| Crystal | Space group | System | observed | Functional | Result |
|---|---|---|---|---|---|
| Ba3MnV2O9 | P6_3/mmc, #194 | - | - | PBE+U | maximum local spin moment 4.550 μB |
| Rb2CuCl4 | Cmce, #64 | (001)-plane biaxial strain: +2%, cell clamped out of plane | - | GGA-PBEsol | maximum local spin moment 0.503 μB; E(ε) − E(0) 2.152 meV atom⁻¹; ⟨σ∥⟩ (tension positive) 0.712 GPa |
| ilmenite-type MnNiO3 | - | -0.8% biaxial strain parallel to (11-20) | unstrained MnNiO3 (R-3): ordered moment 2.2 μB (for Mn, neutron diffraction) | GGA-PBEsol | maximum local spin moment 2.432 μB; E(ε) − E(0) 1.512 meV atom⁻¹; ⟨σ∥⟩ (tension positive) -3.053 GPa |
| Mn2SeTe | P-6m2, #187 | +1.2% biaxial strain parallel to (0001) | - | GGA-PBE | maximum local spin moment 3.911 μB; E(ε) − E(0) 1.130 meV atom⁻¹; ⟨σ∥⟩ (tension positive) 1.018 GPa |